Task: estimate the GFN1-xTB (tight binding) result for CuAu-type GaInP2 (at p = 1.5 GPa).
Answer: lowest optical phonon at the zone centre (negative if imaginary) 65.30 cm⁻¹

Q: What does MACE-MPA-0+D3(BJ) (machine-learned potential) give for Li2PTaO6 (space group R3, no. 146)?
A: The lowest optical phonon at the zone centre (negative if imaginary) is 138.7 cm⁻¹.

Task: estimate the SevenNet-0 (machine-learned potential) result for VPtNi (space group C2/c, no. 15).
Answer: lowest optical phonon at the zone centre (negative if imaginary) -70.43 cm⁻¹

Task: estimate the EAM (force field) result for hcp aluminium (space group P63/mmc, no. 194) (+1.5% [1-100]/[11-20] shear strain).
Answer: lowest optical phonon at the zone centre (negative if imaginary) 129.1 cm⁻¹

Q: What does DFT (r2SCAN) give for AgIn (space group P-6m2, no. 187) ([11-20] axis strained by +2.25%, remaining dimensions unchanged)?
A: The lowest optical phonon at the zone centre (negative if imaginary) is 65.67 cm⁻¹.

Q: What does PET-OMat-S (machine-learned potential) give for HfZr2TiSi4 (space group Pm, no. 6)?
A: The lowest optical phonon at the zone centre (negative if imaginary) is 125.1 cm⁻¹.

Q: What does MACE-MPA-0 (machine-learned potential) give for Cd2Zn2S3Te (space group P3m1)?
A: The lowest optical phonon at the zone centre (negative if imaginary) is 26.35 cm⁻¹.

When unstrained PbTiO3 (P4mm) is measured, the electronic permittivity is 6.25. When unstrained PbTiO3 (tetragonal, P4mm) is measured, the refractive index is 2.75 (at 589 nm).
Task: estimate the DFT-PBEsol result for tetragonal lead titanium oxide (space group P4mm, no. 99) (ε_biax = +0.8% in the (001) plane).
Answer: lowest optical phonon at the zone centre (negative if imaginary) 77.67 cm⁻¹, mean electronic relative permittivity 7.352, long-wavelength refractive index (mean over directions) 2.712 and birefringence (extraordinary less ordinary index) -0.101

Task: estimate the EAM (force field) result for TiWAl2 (space group P4/mmm).
Answer: lowest optical phonon at the zone centre (negative if imaginary) 74.67 cm⁻¹

Task: estimate the DFT-PBEsol result for Ge5Si (space group Imm2, no. 44) (ε_biax = +0.75% in the (001) plane).
Answer: lowest optical phonon at the zone centre (negative if imaginary) 76.73 cm⁻¹

Task: estimate the DFT-PBEsol result for La3Pb (space group Pm-3m, no. 221).
Answer: lowest optical phonon at the zone centre (negative if imaginary) 79.42 cm⁻¹

Task: estimate the r²SCAN+D3(BJ) result for In2SbBi (space group P4mm, no. 99) (at p = 6 GPa).
Answer: lowest optical phonon at the zone centre (negative if imaginary) 48.95 cm⁻¹

Task: estimate the PET-OMat-S (machine-learned potential) result for Hf2Zr3N5 (space group C2/m).
Answer: lowest optical phonon at the zone centre (negative if imaginary) 101.8 cm⁻¹

Task: estimate the DFT (r2SCAN) result for B19′ NiTi (ε_biax = -3% in the (010) plane).
Answer: lowest optical phonon at the zone centre (negative if imaginary) 162.9 cm⁻¹

Task: estimate the PBE+D3(BJ) result for tetradymite-type Sb2SeTe2 (space group R-3m) (-0.8% biaxial strain in the (0001) plane).
Answer: lowest optical phonon at the zone centre (negative if imaginary) 49.53 cm⁻¹

Q: What does MACE-MPA-0 (machine-learned potential) give for Hg2Zn2S3Se (space group P3m1)?
A: The lowest optical phonon at the zone centre (negative if imaginary) is 23.55 cm⁻¹.